Computed values

We ran RPBE//rev-vdW-DF2 on the loss of one Cl atom from adsorbed MoOCl₄ to the Mo(110) surface, leaving MoOCl₃* and Cl*, at an aluminum precoverage of 14.3 atoms per nm² (A = 1.12 nm²) (remark: the clean surface's value is doubtful) and found that its change in transition-state energy from the clean surface, with both energies relative to the gas is 1.60 eV.
When the reaction Ru(hfac)2(CO)2* → Ru(CF3C(O)CC(CF3)O)(hfac)(CO)2* + H* on Ru(0001) precovered with 13.2 Al per nm² (1.59 nm² cell, hfac: hexafluoroacetylacetonate) is calculated with RPBE//rev-vdW-DF2 (remark: the barrier may be too high, as the path starts above the reactants' lowest state; the surface itself rearranges; the layer rearranges into a higher form than its reference, and a lower one may exist; the search may have missed a lower arrangement of the layer; the clean surface was searched harder than the layer), the change in transition-state energy from the clean surface, with both energies relative to the gas is -0.20 eV.
When the reaction N2H4* → NH2NH* + H* on Ir(111) precovered with 1.9 hfac per nm² (1.61 nm² cell, hfac: hexafluoroacetylacetonate) is calculated with optB88-vdW//rev-vdW-DF2 (remark: the same calculation in rev-vdW-DF2 missed its lab check on clean surfaces' barriers; the barrier may be too high, as the path starts above the reactants' lowest state; the clean surface's cell may differ in width), the change in transition-state energy from the clean surface, with both energies relative to the gas is -0.21 eV.
We ran RPBE//rev-vdW-DF2 on the reaction HCOOH* → HCO* + OH* on Rh(111) precovered with 1.9 (Cp) per nm² (1.57 nm² cell) (remark: the clean surface's cell may differ in width) and found that its change in transition-state energy from the clean surface, with both energies relative to the gas is 0.15 eV.